Simulation summary

According to r²SCAN, Nb2VIr (space group Ama2) has a mean distance from V to its 14 nearest neighbours of 2.919 Å.